Computed values

amorphous indium gallium zinc oxide with an atomic ratio of In:Ga:Zn = 2:1:3, Zn atom (bonded to 4 O; 2.57 Å from the defect) at an O vacancy (charge +2; the missing O was bonded to 2 In and 1 Zn; nearest metals Zn at 2.4 Å, Zn at 2.6 Å, In at 2.7 Å, In at 3.0 Å and In at 3.1 Å); LAK on r²SCAN geometries (remark: such values missed their lab check; a learned potential made the glass); ⁶⁷Zn quadrupole coupling C_Q (eQV_zz/h): 17.5 MHz
HfZrO4 (space group Pc), F on O's site next to Ta on Hf's site, polar orthorhombic phase, Hf and Zr in alternate (001) planes, charge -1, spin 1/2, on the O site with 2 Hf and 2 Zr at a mean 2.19 Å, about C1 symmetry, nucleus: Zr with 7 O at 2.04 to 2.31 Å, 3.17 Å from the atom with the most spin; PBEsol on HSE06 geometries (remark: this charge is never the stable one); N↑ − N↓ in the atom's Voronoi cell: 0.117 electrons
ferroelectric LiTaO3 (space group R3c), Ca_Ta; HSE06 (remark: the host's gap is unsure); (+1/-3) level relative to the valence band maximum: 1.60 eV; (+1/-3) level's depth below the conduction band minimum: 3.83 eV
clean ZrN(100) slab, etch step *Zr + *NH2 + HCl(g) → *Zr-Cl + NH3(g) (HCl turning NH2 into NH3; once the site has reacted with 2 HCl), 1.36 nm² surface cell; r²SCAN+rVV10 (remark: not checked against measurements; a barrierless path may exist; a higher saddle may lie on the way; the saddle covers only a later part of the step); forward activation barrier starting from the adsorbed reactant: 0.41 eV; ETS relative to the separated reactants: -0.48 eV
trigonal Ta2C (space group P-3m1), N_i migration, direction of minimum diffusion coefficient: [001]; r²SCAN+rVV10 + harmonic transition-state theory on rescaled r²SCAN geometries and vibrations (remark: not checked against measurements; one saddle of the network is mostly a move of host atoms, with an assumed prefactor); base-10 logarithm of the diffusivity D (m²/s) at 100 °C: -59.8; base-10 logarithm of the diffusivity D (m²/s) at 400 °C: -35.5; base-10 logarithm of the diffusivity D (m²/s) at 800 °C: -24.3; Arrhenius activation energy Ea of diffusion at 400 °C: 4.03 eV; log₁₀[D₀/(m² s⁻¹)] at 400 °C: -5.4
bare (001) surface of the monoclinic polymorph of ZrO2, ordered monolayer of the amine C10H6F17N (R-NH2 → RNH2*, R = 1H,1H,2H,2H-perfluorodecyl), 2.48 molecules per square nanometre, with 2 in the computational cell; optB88-vdW on rev-vdW-DF2 geometries (remark: this kind of calculation missed its lab check; such changes were mostly too negative; the surface may rebuild to a lower form; includes a rearrangement of the surface); WF shift vs. uncoated substrate (flat-band vacuum-level step): -0.79 eV
oxygen interstitial close to the amorphous Al2O3/amorphous InGa3Zn2O8 interface, 2.2 Å deep in amorphous InGa3Zn2O8 measured from interface 1, +2 state with 1 Al, 1 In and 1 Zn neighbours, -2 state with 2 Al, 1 Ga and 1 Zn neighbours; r2SCAN (remark: one site in one model; a metastable level in HSE06; the glass itself may hold the carrier; includes a wider rearrangement of the stack; the defect moves or rebonds away from this site; not converged with the cell's size; the same calculation in HSE06 missed its lab check); (+1/0) charge transition level above the a-InGa3Zn2O8 VBM: 0.48 eV
bare tetragonal SrTiO3(001), TiO2-ended, ordered monolayer of the sulfonic acid C8H18O3S (R-SO3H → RSO3* + H*, R = octyl, H* on a surface anion), 2.2 molecules per square nanometre, with 2 in the computational cell; optB88-vdW on rev-vdW-DF2 geometries (remark: this kind of calculation missed its lab check; such changes were mostly too negative); WF shift vs. uncoated substrate (flat-band vacuum-level step): -0.07 eV